Calculated properties

crystal  symmetry  system  method  remark  isotropic ²⁷Al hyperfine coupling a [MHz]  axial ²⁷Al hyperfine coupling b (A∥ = a + 2b) [MHz]
AlN  -  phosphorus substituting for aluminum (P<sub>Al</sub>), charge -1, spin 1/2, about Cs symmetry, nucleus: Al with 4 N at 1.87 to 1.90 Å, 6.63 Å from the atom with the most spin, mean of 2 alike  HSE06  this charge is never the stable one; rough, as it's sensitive to the k-mesh; the isotropic part lacks core polarization  6.60  0.22
α-Al2O3  R-3c  Ca on Al's site next to Ge on Al's site, charge +1, spin 1/2, about C1 symmetry, nucleus: Al with 6 O at 1.84 to 1.98 Å, 1.87 Å from the atom with the most spin  PBEsol on HSE06 geometries  the isotropic part lacks core polarization  -9.69  0.61